Q: What does r²SCAN give for interstitial H at the metastable form of the coincidence interface of Si-terminated NiSi2(111) with N-terminated TiN(111) (areal solute density 1/0.88 nm⁻², commensurate 7:12 surface cells, θ = 10.9°, ε(TiN) = -2.8%, -2.8%) (remark: not checked against measurements; an idealized interface, with no sites tried inside the TiN; the clean interface may be only metastable; the fracture surfaces are metastable; the conductor would break within itself first)?
A: The interstitial-solute segregation energy to the NiSi$_{2}$ fracture surface from bulk NiSi$_{2}$ (negative for favorable segregation) is -2.51 eV.